Computed values

| Compound | Symmetry | System | Method | ΔE_sub [eV] |
|---|---|---|---|---|
| MnGaGe | P4/nmm | In substituting for Ga, 1 in 8 | MACE-MPA-0 (machine-learned potential) | 0.76 |